With transition-state theory on HSE06-D3(BJ)//r2SCAN+rVV10, we obtain for the reaction O-SnCl3* + H2O → O-SnCl2(OH)* + HCl (co-reactant's ligand exchange; following O-H* + SnCl4 → O-SnCl3* + HCl; the grafted Sn is bonded to one O of the surface) on α-cristobalite SiO2(101) surface with 4.9 single silanol groups/nm² (simulation cell of area 1.63 nm²) (remark: r2SCAN+rVV10 missed its lab check on barriers; the products lie above the transition state) a log10 k for the surface reaction of the adsorbed reactant (k in s⁻¹, 400 °C) of 5.7. With transition-state theory on r2SCAN+rVV10, we obtain for the reaction Si4H10(g) → Si2H5* + Si2H5* (dissociative adsorption; Si2H5 goes to the Ge rest atom and Si2H5 to the Ge adatom) at an adatom and the nearest rest atom (bare Ge and bare Ge) on clean Ge(111)-2x2, adatom model (surface supercell of 1.66 nm²) (remark: this method missed its lab check on barriers) a log10 k (s⁻¹) for barrier crossing from the adsorbed state, 300 °C of 6.6, a log10 k (s⁻¹) for barrier crossing from the adsorbed state, 400 °C of 7.4 and a log10 k (s⁻¹) for barrier crossing from the adsorbed state, 500 °C of 8.0. With transition-state theory on HSE06-D3(BJ)//r2SCAN+rVV10, we obtain for the etch step (*N)2(*NH)Si(OH) + H2O(g) + H2O(g) → (*N)(*NH)Si(OH)2 + *NH + H2O(g) (H2O breaking the Si-N back bond (to *N), with a second H2O as the proton's relay) on β-Si3N4(0001) with 6.0 OH and 6.0 NH per nm² (1.50 nm² cell) (remark: r2SCAN+rVV10 missed its lab check on barriers; the surface is metastable, as it has a lower form) a log₁₀ of the surface reaction rate constant k (s⁻¹) from the adsorbed state at 25 °C of -24.4, a log₁₀ of the surface reaction rate constant k (s⁻¹) from the adsorbed state at 250 °C of -9.1 and a log₁₀ of the surface reaction rate constant k (s⁻¹) from the adsorbed state at 600 °C of -1.0.